Calculated properties

Task: estimate the HSE result for a neutral Pd vacancy (13-fold site) in Y2Pd6B (space group P4/mmm) (36-atom cell).
Answer: density of states within about 0.4 eV of the Fermi level 0.277 states/eV per atom

Task: estimate the GGA-PBEsol result for orthorhombic ordered Hf0.5Zr1.5N (space group Amm2).
Answer: density of states within about 0.4 eV of the Fermi level 0.501 states/eV per atom

Task: estimate the LDA result for tetragonal CsAgF3 (space group I4/mcm).
Answer: density of states within about 0.4 eV of the Fermi level 0.251 states/eV per atom

Task: estimate the rev-vdW-DF2 result for tetragonal TaIr2RuSi2 (space group I4mm) (remark: doubtful: the average over energy may be far from the value at the Fermi level itself, and can even change the other way).
Answer: density of states within about 0.4 eV of the Fermi level 0.313 states/eV per atom

Q: What does r²SCAN+SOC give for S substituting for N in Nb2WCN2 (space group P-6m2) (1 in 8)?
A: The density of states within about 0.4 eV of the Fermi level is 0.247 states/eV per atom.

Q: What does r²SCAN+SOC give for neutral antisite Se on the Ge sublattice (Se_Ge) in orthorhombic Cu2HgGeSe2Te2 (space group Fmm2) (cell size N_atoms = 32)?
A: The density of states within about 0.4 eV of the Fermi level is 0.202 states/eV per atom.

Q: What does GGA-PBEsol give for a neutral Ni-on-Mg antisite (14-fold site) in Mg3Ni2In2 (space group R-3m) (28-atom cell)?
A: The density of states within about 0.4 eV of the Fermi level is 0.377 states/eV per atom.

Q: What does HSE12 give for hexagonal Sc3Cu2Zn3 (space group P-62m)?
A: The density of states within about 0.4 eV of the Fermi level is 0.547 states/eV per atom.